With r²SCAN+rVV10//rev-vdW-DF2, we obtain for the reaction NH3* → NH2* + H* on Mo(110) precovered with 4.5 N(CH3)2 per nm² (1.12 nm² cell) (remark: the same calculation in rev-vdW-DF2 missed its lab check on clean surfaces' barriers; the layer rearranges into a higher form than its reference, and a lower one may exist; the barrier may be too high, as the path starts above the reactants' lowest state) an activation barrier from the adsorbed reactant of 0.69 eV and a reverse activation barrier from the separately adsorbed products of 1.86 eV.

With rev-vdW-DF2, we obtain for breakdown of CH3C(CH)NCCHN already adsorbed on Co/Si-terminated CoSi(100) into CH3C(CH)NC* and HCN* (remark: this method missed its lab check) an activation barrier from the adsorbed reactant of 1.15 eV.